{"compound": "SiH3SiH2(ads) → SiH3(ads) + SiH2(ads) on C49-TiSi2(021) (Si termination, a < c < b)", "method": "optB88-vdW//rev-vdW-DF2", "remark": "not checked against measurements", "reaction energy E_rxn, non-interacting separate adsorbates [eV]": -0.47}
{"compound": "the reaction Si(CH3)2(OC(CH3)(CHC(CH3)(O)))* → acac* + Si(CH3)2* on Ni(111)", "system": "acac: acetylacetonate", "method": "r²SCAN+rVV10//rev-vdW-DF2", "remark": "not checked against measurements", "reaction energy E_rxn, non-interacting separate adsorbates [eV]": 0.17}